Pd2SrSi2, film with its surfaces parallel to the (100) planes, about 8 Å thick, with Zn for the outermost Pd by PBEsol => vacuum work function 3.8 eV
Hg3STe2 [No. 44] by PBEsol (remark: without LO-TO splitting) => ω_max(Γ) 244 cm⁻¹
Pt8Ir [No. 139], (001) slab, 7.8 Å film by r²SCAN => vacuum work function 5.7 eV
ZnPtSr [No. 187] by MACE-MPA-0 (machine-learned potential) => isotropic shear modulus μ (Hill approximation) 22.32 GPa, VRH Young's modulus 59.02 GPa, c11 102.5 GPa, c12 65.57 GPa, c13 31.44 GPa, c33 65.31 GPa